S3Se3Sn2V (space group Cm, #8)
functional: PBE+D3(BJ)
ΔE_f: -0.5 eV per atom

ZrSSe (space group P3m1)
functional: SevenNet-l3i5 (machine-learned potential)
remark: doubtful: it includes the strain energy of another functional's geometry
ΔE_f: -1.4 eV per atom